Calculated properties

Pd2Si (dipalladium silicide) (P-62m), titanium substitutional on silicon, lowest-energy inequivalent site, rich limits bounded by the elemental phases or spontaneous vacancy formation, competing compounds not considered
functional: RPBE on r²SCAN geometries
remark: not checked against measurements
solution energy (Pd-rich, Ti from bulk Ti): -1.45 eV
solution energy (Si-rich, Ti from bulk Ti): 0.53 eV

amorphous In-Zn mixed oxide with a molar In-to-Zn ratio of 1:2, O atom (bonded to 2 In and 2 Zn at 1.93 to 2.23 Å) (the lower in coupling of 2 such), no defects, quench #7
functional: HSE06 on r²SCAN geometries
remark: such values missed their lab check; a learned potential made the glass
quadrupole coupling C_Q of ¹⁷O: -2.93 MHz

the reaction CH2* → CH* + H* on Si-terminated MnP-type RhSi(011) (axes b < a < c) precovered with 12.6 Si per nm², 1.58 nm² cell
functional: optB88-vdW//rev-vdW-DF2
remark: not checked against measurements; the search may have missed a lower arrangement of the layer
reaction energy (each species adsorbed separately): -0.40 eV

amorphous In-Ga-Zn-O (In:Ga:Zn = 1:4:1), O atom (neighbours Ga at 1.81 Å (which has 4 O), Ga at 1.92 Å (6 O), Ga at 1.94 Å (5 O)), defect-free, melt-quenched sample 4, broadened by 1 eV, energy scale aligned to the experimental peak of ZnO
functional: r²SCAN with half a core hole
remark: such values missed their lab check; a learned potential made the glass
onset of the O K-edge absorption (where the cross-section reaches 0.25 Mb): 533.18 eV
centroid of the O K-edge absorption (over 528 to 548 eV): 539.47 eV
peak energy of the O K-edge absorption (1st of 3 peaks): 535.2 eV
peak energy of the O K-edge absorption (2nd of 3 peaks): 537.6 eV
peak energy of the O K-edge absorption (3rd of 3 peaks): 541.7 eV

amorphous In-Ga-Zn-O (In:Ga:Zn = 2:3:1), O atom (bonded to 1 In and 2 Ga; 3.26 Å from the defect) at an O vacancy (charge 0; the missing O was bonded to 2 In and 2 Ga; nearest metals Ga at 1.6 Å, In at 1.8 Å, In at 2.5 Å, Ga at 2.8 Å and Zn at 2.9 Å)
functional: HSE06 on r²SCAN geometries
remark: such values missed their lab check; a learned potential made the glass
quadrupole coupling C_Q of ¹⁷O: 5.88 MHz

monoclinic (P21/c) HfO2 with La on 3.12% of the cation sites and H on 1.56% of the anion sites, stress-free, one quasi-random Hf31LaO63H cell
functional: HSE06 hybrid DFT
remark: not checked against measurements
shortest edge of the pseudocubic cell: 5.145 Å
middle edge of the pseudocubic cell: 5.187 Å
longest edge of the pseudocubic cell: 5.313 Å

the aqueous cleavage of the Si-N bond of Si(NH2)(OH)2-NHSiH3 (a cluster model of silicon nitride) by HF with H3O⁺, 3 further explicit waters, etchant at 1 mol/L, its parts already together, associative path
functional: LC-ωPBE-D3(BJ)/SMD//B3LYP-D4
remark: this method missed its lab check; no saddle was found, so a constrained structure stands in for it
Gibbs energy of the third transition state relative to the separated reactants (Si-N breaks, 25 °C): -43.9 kJ/mol

AlN (aluminium nitride), pair made of a lithium substitutional on aluminum and a sulfur substitutional on nitrogen, global-minimum configuration found for each charge state
functional: DD-r²SCAN
remark: not checked against measurements
lowest principal value of the elastic dipole (positive if it expands the crystal) (charge 0): 13.4 eV
middle principal value of the elastic dipole (positive if it expands the crystal) (charge 0): 20.4 eV
highest principal value of the elastic dipole (positive if it expands the crystal) (charge 0): 20.4 eV